First-principles data

PET-OMat-S (machine-learned potential) gives Cr₂Nb₂CN in P4mm a modulus of rigidity (Hill average) of 135.9 GPa, an E_VRH of 345.6 GPa, an elastic stiffness coefficient c11 of 405.4 GPa, an elastic stiffness coefficient c12 of 210.9 GPa, an elastic stiffness coefficient c13 of 145.1 GPa and an elastic stiffness coefficient c33 of 458.4 GPa.

PET-MAD-S 1.6 (machine-learned potential) predicts that Al₃In₃PAs₅ in Cm has a modulus of rigidity (Hill average) of 32.94 GPa and an E_VRH of 84.26 GPa.